Task: estimate the r2SCAN meta-GGA result for a neutral vacancy on the Al sublattice in Ru3Al2B2 [#65] (under aluminum-rich conditions) (remark: ends as B on Al's site, 3.9 Å from a vacancy of B).
Answer: change of net moment 0.0 μB

Task: estimate the r2SCAN meta-GGA result for a neutral vacancy on the Ge sublattice in HfCuGe [#139] (under germanium-rich conditions) (remark: ends as Cu on Ge's site, 4.5 Å from a vacancy of Cu).
Answer: change of net moment 0.0 μB

Q: What does r2SCAN meta-GGA give for a neutral vacancy on the Gd sublattice in C15 GdMg2 (under gadolinium-rich conditions) (remark: ends as Mg on Gd's site beside a vacancy of Mg)?
A: The change of net moment is 9.3 μB.

Q: What does r2SCAN+rVV10 give for a neutral Mg vacancy in Ag2MgSiTe4 [I-42m] (Mg-rich) (remark: ends as Ag on Mg's site, 4.4 Å from a vacancy of Ag)?
A: The change of net moment is 0.0 μB.

Q: What does r2SCAN meta-GGA give for a neutral vacancy on the Mg sublattice in AgMgVO4 [#62] (under magnesium-rich conditions) (remark: ends as Ag on Mg's site beside a vacancy of Ag)?
A: The change of net moment is 0.0 μB.

Q: What does r2SCAN meta-GGA give for a neutral Sn vacancy in Zr5CuSn3 [P63/mcm] (Sn-rich) (remark: ends as Cu on Sn's site beside a vacancy of Cu)?
A: The change of net moment is 0.0 μB.

Task: estimate the r2SCAN meta-GGA result for a neutral vacancy on the Mg sublattice in schafarzikite-type MgSb2O4 (under magnesium-rich conditions) (remark: ends as Sb on Mg's site beside a vacancy of Sb).
Answer: change of net moment 0.0 μB

Q: What does r2SCAN meta-GGA give for a neutral vacancy on the Co sublattice in monoclinic NiCo2Se4 (under cobalt-rich conditions) (remark: ends as Ni on Co's site, 4.4 Å from a vacancy of Ni)?
A: The change of net moment is 1.6 μB.